Computed values

When Ge-Ge bond oxidation by aqueous peracetic acid (Ge cluster model Ge(GeH3)2(OH)-GeH3) (+3 explicit H2O, 1 M etchant, 1-step oxidation) is calculated with PBE0-D3(BJ)/SMD//B3LYP-D4 (remark: this method missed its lab check), the free-energy barrier relative to infinitely separated reactants, 2 Ge-O bonds form, Ge-Ge breaks, O-O breaks, H transfer, 25 °C is 107.1 kJ mol⁻¹.
When the aqueous oxidation of the Ge-Ge bond of GeH3-GeH3 (a cluster model of germanium) by H2O2 with HCl (3 further explicit waters, etchant at 1 mol/L, its parts already together, one-step oxidation) is calculated with ωB97M-V/C-PCM//B3LYP-D4 (remark: this method missed its lab check; probably too high, as this functional overestimates saddles with a long O-O bond), the free-energy barrier relative to infinitely separated reactants, 2 Ge-O bonds form, Ge-Ge breaks, O-O breaks, H transfer, 25 °C is 151.8 kJ mol⁻¹.
When water-induced Sn–O bond scission in aqueous Sn(OH)-OSnOH (a molecular model of SnO) (+3 explicit H2O, pure H2O, hydrolysis) is calculated with PBE0-D3(BJ)/SMD//B3LYP-D4 (remark: this method missed its lab check; no saddle was found, so a constrained structure stands in for it; includes the metal's uptake of water; the metal may hold too few waters; forms with a further bridge, which can be much lower, were left out), the ΔG‡ (Sn–O cleavage, 25 °C, vs. separated reactants) is -51.6 kJ mol⁻¹.
We ran ωB97M-V/C-PCM//B3LYP-D4 on the oxidation of the Si–H bond in the SiGe cluster model SiH2(GeH3)–H by H2SO5 in aqueous solution (3 additional explicit water molecules, 1 M preassociated etchant, single-step oxidation) (remark: this method missed its lab check; probably too high, as this functional overestimates saddles with a long O-O bond) and found that its Gibbs energy of activation Δ‡G from separate reactants (T = 25 °C, making Si–O and H–O, breaking Si–H and O–O, transferring 2 H) is 158.2 kJ mol⁻¹.
We ran r2SCAN-D4/SMD//B3LYP-D4 on Hf–N bond breaking by acid (H3O⁺) hydrolysis at an oxidized hafnium nitride surface in water (cluster model: Hf(OH)3-NHHf(OH)3) (extra explicit H2O: 3, etchant: 1 mol/L, reaction type: hydrolysis) (remark: this method missed its lab check; the vibrations don't confirm a saddle; includes the metal's uptake of water; the metal may hold too few waters; forms with a further bridge, which can be much lower, were left out) and found that its ΔG‡ (Hf–N cleavage, 25 °C, vs. separated reactants) is -133.3 kJ mol⁻¹.
We ran ωB97M-V/SMD//B3LYP-D4 on the aqueous cleavage of the Sn-O bond of Sn(CH3)2(OH)-OSn(OH)2CH3 (a cluster model of a tin-oxo resist) by water (+3 explicit H2O, pure H2O, hydrolysis) (remark: this method missed its lab check; no saddle was found, so a constrained structure stands in for it; includes the metal's uptake of water; the metal may hold too few waters; forms with a further bridge, which can be much lower, were left out) and found that its ΔG‡ (Sn–O cleavage, 25 °C, vs. separated reactants) is 21.8 kJ mol⁻¹.
When NH3-assisted hydrolysis of the Ta–O bond in the Ta2O5 cluster model TaO(OH)2-OTaO(OH)2 in aqueous solution (extra explicit H2O: 3, etchant: 1 mol/L, reaction type: hydrolysis) is calculated with ωB97M-V/C-PCM//B3LYP-D4 (remark: this method missed its lab check; no saddle was found, so a constrained structure stands in for it; includes the metal's uptake of water; the metal may hold too few waters; forms with a further bridge, which can be much lower, were left out), the ΔG‡ (Ta–O cleavage, 25 °C, vs. separated reactants) is -87.4 kJ mol⁻¹.